Computed values

Ga3AlN3As (space group Cm), In replacing Al (site 1 of 2), 1 out of 4 / r²SCAN / lattice parameter along the a axis 22.87 Å / b 3.396 Å / length of lattice vector c 5.846 Å / average bond length at the dopant site (4 nearest neighbors) 2.178 Å / per-atom volume change ΔV/V0 2.257 %
MnFe2Al (space group F-43m), neutral Mn monovacancy, 32-atom supercell / mTASK / mean density of states in a window of roughly ±0.4 eV centred on EF 0.691 states/eV per atom / spin polarisation in the vicinity of the Fermi level -6.12 % / total spin magnetic moment of the cell 20.25 μB / largest on-site spin moment 3.734 μB
TiV5Sn2 (space group P-4m2), Ge replacing Sn, 1 out of 8 / SG4 / mean density of states in a window of roughly ±0.4 eV centred on EF 1.370 states/eV per atom
LuAlTa2O8 (space group P2) / r²SCAN / ρ 8.448 g/cm^3 / average nearest-neighbour interatomic distance 1.936 Å / lattice parameter along the a axis 4.748 Å / b 5.648 Å / length of lattice vector c 5.072 Å / conventional unit cell angle β 90.96 degrees
LiNbO2 (space group P63/mmc), Ce replacing Nb, 1 out of 8 / GGA-PBEsol (remark: doubtful) / total spin magnetic moment of the cell 0.814 μB / largest on-site spin moment 0.136 μB
Sc2In2GaN5 (space group C2/m), (100) slab, 9.2-Å-thick slab / GGA-PBEsol / work function 5.15 eV
Y2CoAl4Ge2, (001) slab, thickness t ≈ 10 Å (ordered-cell indices), Sc substitution at the outermost Y sites / GGA-PBEsol / average nearest-neighbour interatomic distance 2.605 Å / vertical height h between the lowest and highest atoms 6.533 Å / nearest-neighbour separation between a substitutional atom and the host film 2.847 Å
Sn3Si13 (space group R3m), neutral Sn monovacancy (site 2 of 3), 48-atom simulation cell, Si-rich chemical potentials / r²SCAN (remark: doubtful) / defect formation energy 3.32 eV